DFT results

Compound  Space group  Case  Method  DOS within ~0.4 eV of EF [states/eV per atom]
monoclinic BiSn6Au3Sb2  C2/m, monoclinic  +1.5% strain along [001], no Poisson relaxation  optB86b-vdW  0.484